Simulation summary

At the transition-state theory on HSE06-D3(BJ)//r2SCAN+rVV10 level, the reaction O-H* + Hf(OiPr)4 → O-Hf(OiPr)3* + iPrOH (Hf(OiPr)4 = tetraisopropoxohafnium) at a full inhibitor layer of (dimethylamino)trimethylsilane (bound by SiMe3(NMe2) + H* → SiC3H9* + C2H7N; 2.8 per nm²) on amorphous SiO2 with 4.1 OH per nm² (1.45 nm² cell, gas at 10 Pa) (remark: not checked against measurements; one patch of a glass that a learned potential made; the slab has a lower form; with estimated vibrations) shows a Arrhenius activation energy of the reaction from the adsorbed state (250 °C) of 1.37 eV, a log10 of the rate constant of the reaction from the adsorbed state in s⁻¹ (250 °C) of -3.6, a log10 of the reverse rate constant in s⁻¹ (250 °C) of 10.2 and a log10 of the reaction probability per collision (250 °C) of -15.8.

At the PBE0-D3(BJ) on r2SCAN+rVV10 geometries level, one H2 molecule in amorphous ZrO2 (remark: not checked against measurements; a learned potential made the glass; for the intact gas, which may also react with the glass; in some cells the gas reacts beyond the saddle, or a lower path may be missing) shows a barrier to permeation (highest point of the easiest path through the glass, relative to the free gas, median over 5 cells) of 1.98 eV and a barrier to diffusion (highest point of the easiest path through the glass, relative to the lowest site, median over 5 cells) of 1.80 eV.

At the ωB97X-D3(BJ) level, gaseous SnMe3Ph⁻ (doublet, anion of: trimethyl(phenyl)tin) (remark: the ion is at best metastable) shows a Hirshfeld charge on the Sn atom of 0.22 e, a least positive Hirshfeld charge on one methyl ligand of -0.30 e, a most positive Hirshfeld charge on one methyl ligand of -0.25 e, a Hirshfeld charge on the phenyl ligand of -0.37 e, a Hirshfeld spin population on the Sn atom of 0.49 and a lowest Hirshfeld spin population on one methyl ligand of 0.00.

According to r2SCAN-D4//ωB97X-D3(BJ), the gas-phase ion-pair dissociation e⁻ + AlCl(NH2)2 → Al(NH2)2⁺ + Cl⁻ + e⁻ (remark: not checked against measurements) has a thermochemical threshold energy at 0 K of 8.35 eV.

According to r2SCAN with semicore states, an In atom (bonded to 5 O at 2.02 to 2.45 Å) in non-crystalline In–Ga–Zn oxide with [In]:[Ga]:[Zn] = 2:1:1 (defect-free, melt-quenched sample 7) (remark: such values missed their lab check, which had only other elements; a learned potential made the glass) has a quadrupole coupling C_Q of ¹¹⁵In of -254 MHz.

According to DD-r2SCAN, nitrogen-site fluorine adjacent to nitrogen-site fluorine in GaN (ground-state structure at each charge state q) (remark: not checked against measurements) has a relaxation volume (charge 0) of 8.8 Å³, a slope of the formation energy with tensile biaxial strain in the (001) plane (charge 0) of -217 meV/%, a slope of the formation energy with tensile strain under uniaxial stress along [100] (charge 0, minimum over orientations) of -132 meV/% and a slope of the formation energy with tensile strain under uniaxial stress along [100] (charge 0, maximum over orientations) of -7 meV/%.

At the DFT (r2SCAN) level, a Ga atom (bonded to 4 O; 3.95 Å from the defect) at an O vacancy holding two H (charge +2; as one H on metal and a hydroxyl; the missing O was bonded to 2 Ga and 1 Zn; nearest metals Ga at 1.8 Å, Zn at 1.9 Å, Ga at 2.0 Å, Ga at 3.2 Å and Ga at 3.4 Å) in non-crystalline In–Ga–Zn oxide with [In]:[Ga]:[Zn] = 1:1:4 (remark: not checked against measurements; a learned potential made the glass; without the cell's charged background, about 0.2 eV higher per unit of positive charge; with the core hole its sign may differ) shows an initial-state Ga 1s binding-energy shift (relative to its element's mean in the defect-free film) of 0.11 eV and an initial-state Ga 1s binding-energy shift (relative to the same atom without the defect) of -0.24 eV.

At the DFT (r2SCAN) level, a Si dangling bond with mixed back-bonding (two C, one N) near nitrided-SiO2-covered 4H-SiC(11-20) (0.6 Å into the 4H-SiC from interface 1, total charge 0, reaction: Si• + H2O → Si-OH + H) (remark: one path at one site in one model; an end point may not be fully relaxed; the path dips below its end; not checked against measurements) shows a reaction energy (final less initial state) of -0.02 eV.

According to RPBE//rev-vdW-DF2, cyclo[C(CH)CHCHCHCH] adsorbed on δ-phase Ni2Si(100) with Ni termination (axes b < a < c) (remark: the same calculation in rev-vdW-DF2 missed its lab check) has a formation energy (against CH4(g) and H2(g)) of 7.95 eV.

At the r2SCAN on HSE06 geometries level, oxygen-site fluorine adjacent to zinc-site lithium in InGaZnO4 [#10] (Ga and Zn ordered in rows, charge +1, spin 1/2, on the O site with 3 In and 1 Zn at a mean 2.12 Å, about Cs symmetry, nucleus: Li with 4 O at 1.90 to 2.13 Å and 1 F at 2.08 Å, part of the defect, 2.13 Å from the atom with the most spin) shows an isotropic ⁷Li hyperfine coupling a of -1.36 MHz, an axial ⁷Li hyperfine coupling b (A∥ = a + 2b) of 1.61 MHz, a quadrupole coupling eQVzz/h of ⁷Li of 0.15 MHz and a net spin on the atom (in its Voronoi cell) of -0.003 electrons.

At the LAK on r2SCAN geometries level, Ge (Fd-3m) doped with 1.56 at.% substitutional Ga (6.8×10²⁰ cm⁻³) (periodically doped with neutral impurities, r2SCAN cell parameters from before doping, excluding SOC, CB edge read at the L point) (remark: not checked against measurements) shows an energy of the conduction valley at Γ relative to the band edge (undoped host) of 0.032 eV, a change on doping in the energy of the conduction valley at Γ relative to the band edge of 0.014 eV, an energy of the conduction valley at 0.81 of the way from Γ to X relative to the band edge (undoped host) of 0.301 eV and a change on doping in the energy of the conduction valley at 0.81 of the way from Γ to X relative to the band edge of -0.007 eV.

According to DFT (LDA), polar orthorhombic (Pca21) HfO2 with Ce on 12.5% of the cation sites, with the dopants filling adjacent cation planes in turn, normal to the polar phase's b axis (stress-free, Hf28Ce4O64 cell, single domain, axis 1 the long one and 3 along the polarization as counted from fluorite) (remark: not checked against measurements) has a piezoelectric constant d33 of -4.1 pm/V, a piezoelectric constant d31 of -0.5 pm/V, a piezoelectric constant d32 of -1.1 pm/V, a piezoelectric constant d15 of -0.8 pm/V, a piezoelectric constant d24 of 8.7 pm/V and a piezoelectric constant d33,f of a clamped film (along c) of -4.66 pm/V.

According to rev-vdW-DF2, substitutional N at the Ni site 3.8 Å below the Si-terminated NiSi2(111) surface (N displaced from the lattice site after relaxation) (remark: a whole plane shifted sideways, so it may depend on the slab's size) has a height of N above the clean surface's top atoms of -4.09 Å, a displacement of N from the lattice site of 1.60 Å, a distance from N to the nearest Si of 1.74 Å, a Bader charge of N of -2.21 e and a largest displacement of a host atom of 0.66 Å.

At the RPBE//rev-vdW-DF2 level, C6H6 adsorbed on Si-terminated tetragonal WSi2(112) (in-plane cell area 1.66 nm²) (remark: not checked against measurements; at best metastable in rev-vdW-DF2; a forced packing, past saturation) shows a mean adsorption energy per adsorbate (negative if bound) (4.8 per nm²) of 2.36 eV.

According to r2SCAN+rVV10, the reaction Si-O + H2O → Si-OH + H-O of one molecule with one Si-O bond in amorphous HfSiO4 (at one 1.62 Å bond picked as typical, with the attacked Si bonded to 4 O, and the leaving O to 2 Si at an angle of 133° to the bond, in the product) (remark: a learned potential made the glass; other bonds change too) has a distance from the attacked Si to the leaving O of 3.21 Å, a distance from the attacked Si to the molecule's O of 1.64 Å, a distance from the molecule's O to the transferred H of 1.78 Å and a distance from the leaving O to the transferred H of 0.98 Å.

According to transition-state theory on r2SCAN+rVV10, the reaction Mo(NtBu)2(NMe2)2 → Mo(NtBu)2(NMe2)* + NMe2* (Mo(NtBu)2(NMe2)2 = bis(tert-butylimido)bis(dimethylamido)molybdenum) at a full inhibitor layer of butanal (bound by butanal → C4H7O* + ½ H2; 5.9 per nm²), less one molecule per cell, on bare Mo(110) (1.54 nm² cell, gas at 10 Pa) (remark: not checked against measurements; a structure isn't fully relaxed; from a constrained structure, not a true saddle; the final products' energy is unknown; with estimated vibrations) has a log10 of the net rate per site in s⁻¹, ignoring competing reactions (150 °C) of -61.3, a log10 of the net rate per site in s⁻¹, ignoring competing reactions (250 °C) of -51.0 and a log10 of the net rate per site in s⁻¹, ignoring competing reactions (350 °C) of -44.0.